Calculations on CdSn₃Te₄ (P4/mmm) with r²SCAN yield an electronic density of states near the Fermi level (within about 0.2 eV) of 0.152 states/eV per atom.
Calculations on AgAuIn₂ (P3̄m1) with WC yield an electronic density of states near the Fermi level (within about 0.2 eV) of 0.421 states/eV per atom and an average vF of 10.10 10⁵ m/s.
With LDA, we obtain for WNbC₂ (Amm2) (on the lattice of WMoC2) an electronic density of states near the Fermi level (within about 0.2 eV) of 0.580 states/eV per atom.
With GGA-PBEsol, we obtain for Mg₂TeH₂ (I4/mmm) an electronic density of states near the Fermi level (within about 0.2 eV) of 0.124 states/eV per atom.
With r2SCAN+rVV10, we obtain for AgNi (Pm-3m) an electronic density of states near the Fermi level (within about 0.2 eV) of 1.298 states/eV per atom, an average vF of 2.342 10⁵ m/s, a spin polarisation of the electronic states near the Fermi level of -78.87 % and a largest local spin magnetic moment μ_spin of 0.315 Bohr magnetons.
Calculations on Pd₅Ag₃ (Cmmm) (+1.6% uniaxial strain along [010]) with HSE06 yield an electronic density of states near the Fermi level (within about 0.2 eV) of 0.463 states/eV per atom, an energy relative to the unstrained structure of 1.014 meV/atom and a uniaxial stress (+ tensile, − compressive) of 1.436 GPa.
With HSE06, we obtain for WTi₃N₄ (Pmm2) an electronic density of states near the Fermi level (within about 0.2 eV) of 0.064 states/eV per atom, a spin polarisation of the electronic states near the Fermi level of -34.11 % and a largest local spin magnetic moment μ_spin of 0.592 Bohr magnetons.
Calculations on Hg₂Pb₂AsP₂Sb (C2) with r²SCAN yield an electronic density of states near the Fermi level (within about 0.2 eV) of 0.093 states/eV per atom.
Calculations on NbMoN (P4/nmm) with GGA-PBEsol yield an electronic density of states near the Fermi level (within about 0.2 eV) of 0.299 states/eV per atom, a polycrystalline shear modulus in the Voigt-Reuss-Hill approximation of 173.1 GPa, a polycrystalline Young's modulus (Hill) of 438.2 GPa, a C11 of 561.0 GPa, a C12 of 214.3 GPa and a C13 of 176.3 GPa.
Calculations on HfNiAg (I4mm) with vdW-DF-C09 yield an electronic density of states near the Fermi level (within about 0.2 eV) of 0.371 states/eV per atom and an average vF of 5.056 10⁵ m/s.
With rMS-RPBEl, we obtain for TaNi₂B₂ (I4/mmm) (on the lattice of HfNi2B2) an electronic density of states near the Fermi level (within about 0.2 eV) of 0.625 states/eV per atom.
Calculations on BaSbAs (Amm2) (at 3 GPa) with r2SCAN+SOC (remark: doubtful) yield an electronic density of states near the Fermi level (within about 0.2 eV) of 0.255 states/eV per atom.
With GGA-PBEsol, we obtain for Ta₂MoPd (Fm3̄m) an electronic density of states near the Fermi level (within about 0.2 eV) of 1.038 states/eV per atom, an average vF of 3.668 10⁵ m/s, a polycrystalline shear modulus in the Voigt-Reuss-Hill approximation of 67.25 GPa, a polycrystalline Young's modulus (Hill) of 184.2 GPa, a C11 of 284.9 GPa and a C12 of 209.9 GPa.
Calculations on InGa3BBi5 (R3m) (on the lattice of InGa3BSb5) with HSE06 yield an electronic density of states near the Fermi level (within about 0.2 eV) of 0.066 states/eV per atom.
Calculations on Sr2BeAs2 (Cmc21) (on the lattice of Sr2BeP2) with HSE12s yield an electronic density of states near the Fermi level (within about 0.2 eV) of 0.039 states/eV per atom.
Calculations on CaPd3B (P4mm) with HSEsol yield an electronic density of states near the Fermi level (within about 0.2 eV) of 0.345 states/eV per atom.